At the ωB97X-D3(BJ) level, gaseous Cu(nacnac)(CO) (name: carbonyl(N,N'-dimethyl-2,4-pentanediiminato)copper) shows a zero-point energy of 5.527 eV.
At the LDA + Kubo-Greenwood on PBEsol geometries level, non-crystalline Mo₅₄Si₃₆O₁₀ (melt-and-quench structure, atoms held fixed) (remark: the same calculation in r2SCAN missed its lab check on glasses; a learned potential made the glass) shows a residual resistivity of 187 μΩ cm.
According to ωB97M-V//ωB97X-D3(BJ), dissociative ionization of gaseous CF₃CH₂OCF₂CHF₂ by electron impact to give CHF₂CF₂OCH₂ + CF₃⁺ + 2 e⁻ (parent molecule: 1,1,2,2-tetrafluoroethyl 2,2,2-trifluoroethyl ether) has a thermochemical threshold energy at 0 K of 13.05 eV.
At the transition-state theory on r2SCAN+rVV10 level, the reaction Mo(CO)6 → Mo(CO)5* + CO* at a full inhibitor layer of thiophene (bound by thiophene → C4H4S*; 2.7 per nm²), less one molecule per cell, on W(110) (clean surface) (1.48 nm² supercell, gas pressure 10 Pa) (remark: not checked against measurements; an upper limit; with estimated vibrations) shows a log10 of the reaction probability per collision (250 °C) of 0.0.
According to r2SCAN+rVV10, wurtzite GaN with Y on 16.7% of the cation sites ((0001) film at 0% biaxial strain, one quasi-random Ga40Y8N48 cell) has a mean Bader charge of Ga of 1.64 e, a mean Bader charge of Y of 2.00 e and a mean Bader charge of N of -1.70 e.
At the DFT (r2SCAN) level, a Ga atom (neighbours O at 1.91, 1.92, 1.94, 1.95 and 1.99 Å; nearest metal Ga at 2.92 Å; 2.41 Å from the defect) at interstitial H (charge +1; as a hydroxyl; nearest metals Ga at 2.4 Å, Ga at 2.4 Å, Ga at 2.7 Å, Ga at 2.8 Å and Ga at 3.0 Å) in a-InGaO (In:Ga = 1:2) (remark: such values missed their lab check; a learned potential made the glass; includes a lasting rearrangement of the glass) shows a quadrupole coupling C_Q of ⁷¹Ga of 19.7 MHz and a field-gradient asymmetry η of 0.25.
According to rev-vdW-DF2, atomic H on the Si-terminated tetragonal WSi2(112) surface (1.2 hydrogen atoms per square nanometre, energetically most favourable site) has a largest displacement of a host atom of 0.23 Å and a strain energy of the host lattice of 0.05 eV.
According to transition-state theory on ωB97M-V//r2SCAN+rVV10, HfCl4 adsorbed on a full inhibitor layer of pyrrole (bound by pyrrole + OH* → C4H4N* + H2O; 3.3 per nm²), less one molecule per cell, on a-HfO₂ with an OH site density of 6.7 sites/nm² (1.19 nm² supercell, gas pressure 10 Pa) (remark: not checked against measurements; one patch of a glass that a learned potential made; with estimated vibrations) has a log10 of the equilibrium fractional coverage by the intact molecule, ignoring reactions (250 °C) of 0.0.
According to HSE06 on r2SCAN geometries, an O vacancy (charge +1; the missing O was bonded to 1 In and 2 Ga; nearest metals Ga at 1.8 Å, In at 2.3 Å, Ga at 2.6 Å, Ga at 3.4 Å and Ga at 3.8 Å) in In-Ga-Zn oxide (amorphous, 2:3:1 metal atomic ratio) (remark: not checked against measurements; a learned potential made the glass; this form is never the stable one in HSE06) has a standard deviation of the whole ESR pattern from In, Ga and H hyperfine splittings of 108.8 mT, a standard deviation of the whole ESR pattern from In, Ga and H hyperfine splittings (without the nucleus that adds most) of 41.0 mT and a participation ratio of the spin (as a share of a cell of about 170 atoms) of 0.027.
At the ωB97M-V/C-PCM//B3LYP-D4 with no outer waters level, the reaction of [Cu(H₂O)₆]²⁺ with C₃H₃N₂⁻ in water to give [Cu(C₃H₄N₂)(OH)(H₂O)₃]⁺ and 2 H₂O (ligand, in any protonation state: pyrazole) (remark: the same calculation in ωB97M-V/SMD missed its lab check) shows a log10 of the binding constant at 25 °C of 20.7.
According to HISS + transition-state theory with a kT/h prefactor, oxygen vacancy (V_O) close to the interface between amorphous HfO₂ and amorphous InGaZn₄O₇ (0.6 Å into the amorphous InGaZn4O7 from interface 1, total charge +1, reaction: H in the O vacancy → the vacancy + H on a nearby anion) (remark: one path at one site in one model; not checked against measurements) has a log10 of the zero-point-corrected forward rate per second (at 125 °C) of -0.6 and a log10 of the zero-point-corrected forward rate per second (at 400 °C) of 5.2.
At the rev-vdW-DF2 on r2SCAN+rVV10 geometries level, one Kr atom in glassy Si₄O₅N₂ (remark: not checked against measurements; a learned potential made the glass) shows a solution energy at the lowest site (from the free gas, negative if bound, median over 5 cells) of 0.12 eV.
According to ωB97M-V//r2SCAN+rVV10, the reaction O-Si(nPr)(OMe)2* + H → O-Si(OMe)2* + C3H8 (ligand's removal by a hydrogen atom; following O-H* + Si(nPr)(OMe)3 → O-Si(nPr)(OMe)2* + MeOH; the grafted Si is bonded to one O of the surface) on α-cristobalite SiO₂(101) surface with a single-silanol density of 4.9 nm⁻² (A = 1.63 nm² per surface cell) (remark: not checked against measurements) has an adsorption energy before reaction (negative if bound) of 0.03 eV, a reaction energy (from the separated reactants to the separated products) of -0.16 eV, a reaction energy (from the separated reactants to the adsorbed products, before desorption) of -0.49 eV and a desorption energy of the gaseous product of 0.33 eV.
At the DFT (r2SCAN) level, GaAs (space group F-43m) doped with 3.4×10²⁰ cm⁻³ Ge occupying 1.56% of the As sublattice (neutral dopants on a regular lattice, r2SCAN cell of the dopant-free crystal, SOC off) (remark: not checked against measurements) shows a dopant scattering potential for holes (rms matrix element times cell volume, between states 0.48 Å⁻¹ apart and 0.20 eV from the band edge) of 67 eV Å³.
According to LAK on r2SCAN geometries, an O atom (bonded to 1 In, 1 Ga and 1 Zn; 3.19 Å from the defect) at interstitial H (charge +1; as a hydroxyl; nearest metals Zn at 2.5 Å, In at 2.6 Å, In at 2.6 Å, In at 2.7 Å and Ga at 2.9 Å) in amorphous InGaZnO₄ with a low mass density of 5.53 g cm⁻³ (remark: such values missed their lab check; a learned potential made the glass) has a quadrupole coupling C_Q of ¹⁷O of 5.14 MHz.
According to ωB97M-V without VV10//ωB97X-D3(BJ), gaseous HfCl3 (name: hafnium trichloride) (remark: not checked against measurements) has a mean static electronic polarizability of 12.6 Å³.